Computed values

r²SCAN+rVV10 predicts that a surface Si atom (bonded to Co and Si, and to 2 O of the adsorbate; 0.4 Å above the adsorbate-free surface's top heavy atom) beside reacted O3 (split into 2 × O (on Si) and O (on Co and Si)) on (111)-oriented CoSi₂ with a bare surface ending in the atomic planes Si, Co, Si (adsorbed at an areal density of 0.91/nm²) (remark: other products may be lower) has a Si–Co bond length of 2.16 angstrom, a silicon–silicon bond length of 2.54 angstrom and a Si–O(ads) bond length of 1.66 angstrom.